Calculated properties

HfTa5W6 (space group Immm) by GAM (remark: doubtful: it includes the strain energy of another functional's geometry) -> formation energy 0.0 eV/atom